AgGaS2 (P3m1), -1.5% uniaxial strain along [11-20] | DFT (LDA) (remark: doubtful) | hole mass (harmonic mean over directions) 0.511 m_e
CsHg2TlTe4 (I222) | DFT-PBEsol | hole mass (harmonic mean over directions) 0.595 m_e | shear modulus (Hill average) 6.26 GPa | Young's modulus (Hill average) 16.22 GPa | Poisson's ratio (Hill average) 0.296 | longitudinal speed of sound in a polycrystal 1.804 km/s
ZnPb4S4Se (P1) | N12 (remark: doubtful) | hole mass (harmonic mean over directions) 0.386 m_e
Pb2NbN3 (C2/c) | DFT-r2SCAN | hole mass (harmonic mean over directions) 2.763 m_e
YBO2Se (Cmc21), +1.2% uniaxial strain along [010] | AM05 (remark: doubtful) | hole mass (harmonic mean over directions) 0.692 m_e
B4P3Bi (I-42m) | SOGGA11 | hole mass (harmonic mean over directions) 0.274 m_e | shear modulus (Hill average) 123.7 GPa | Young's modulus (Hill average) 289.6 GPa | elastic constant C11 276.6 GPa | elastic constant C12 79.32 GPa
Si6H22N2O6P2 (P21/c) | HSE06+D3(BJ) (remark: doubtful) | hole mass (harmonic mean over directions) 3.622 m_e
Bi3SbS3Te3 (Pm) | r2SCAN+rVV10 (remark: doubtful) | hole mass (harmonic mean over directions) 0.403 m_e